DFT results

Within hybrid DFT (HSE06), lanthanum bismuth ruthenium oxide (LaBiRu2O7) (Imma) is found to have a theoretical electronic band gap of 0.79 eV.
Within hybrid DFT (HSE06), epsilon-diiron nitride is found to have a theoretical electronic band gap of 0.00 eV.
radium tin oxide (Ra2SnO4) (I4/mmm) was studied in hybrid DFT (HSE06), where its theoretical electronic band gap equals 3.81 eV.
Within hybrid DFT (HSE06), SrIn(BO3)2 (R-3) is found to have a theoretical electronic band gap of 0.00 eV.